First-principles data

compound; space group; theory; result
BAl2P2As; P3m1; DFT-PBEsol; "elastic tensor component C13 50.34 GPa; elastic tensor component C33 217.5 GPa; elastic tensor component C44 45.81 GPa; Poisson's ratio (Voigt–Reuss–Hill average) 0.257; empirically estimated Vickers hardness 8.261 GPa; longitudinal wave velocity of the polycrystalline aggregate 7.393 km s⁻¹"
ScGaAl2N4; P4mm; DFT-PBEsol; "elastic tensor component C13 154.0 GPa; elastic tensor component C33 392.6 GPa; elastic tensor component C44 214.0 GPa; Poisson's ratio (Voigt–Reuss–Hill average) 0.202; longitudinal wave velocity of the polycrystalline aggregate 9.622 km s⁻¹; transverse sound velocity v_t of the polycrystalline aggregate 5.883 km s⁻¹"
LuLaO3; P-6m2; DFT-PBEsol; "elastic tensor component C13 53.06 GPa; elastic tensor component C33 334.3 GPa; elastic tensor component C44 31.92 GPa; Poisson's ratio (Voigt–Reuss–Hill average) 0.340; longitudinal wave velocity of the polycrystalline aggregate 5.152 km s⁻¹; transverse sound velocity v_t of the polycrystalline aggregate 2.534 km s⁻¹"
AgBaTeF; P4/nmm; DFT-PBEsol; "elastic tensor component C13 39.87 GPa; elastic tensor component C33 50.99 GPa; elastic tensor component C44 16.83 GPa; Poisson's ratio (Voigt–Reuss–Hill average) 0.336; longitudinal wave velocity of the polycrystalline aggregate 3.268 km s⁻¹; transverse sound velocity v_t of the polycrystalline aggregate 1.624 km s⁻¹"